crystal & space group & system & method & remark & lattice relaxation energy in charge state +2, starting from the relaxed structure of charge state +1 [eV] & mean number of phonons emitted (Huang–Rhys factor) on relaxing in charge state +2 from the charge +1 geometry & effective vibrational energy ħΩ of the charge +2 state along the +2/+1 configuration coordinate [meV] & lattice relaxation energy in charge state +1, starting from the relaxed structure of charge state +2 [eV] & mean number of phonons emitted (Huang–Rhys factor) on relaxing in charge state +1 from the charge +2 geometry & effective vibrational energy ħΩ of the charge +1 state along the +2/+1 configuration coordinate [meV] \\
\hline
monoclinic hafnium oxide & P2$_{1}$/c, #14 & Mo on the Hf site, spin-polarized, total moment 0 μB at charge state +2 and 1 μB at charge state +1 & HISS & such values missed their lab check & 0.98 & 19 & 44 & 1.07 & 21 & 44 \\